{"formula": "Ge2 P1 Ti3 Zr3", "sg": "P-62m", "xc": "MACE-MPA-0 (machine-learned potential)", "lowest ω_opt(Γ) (< 0 if imaginary) [cm-1]": 121.1}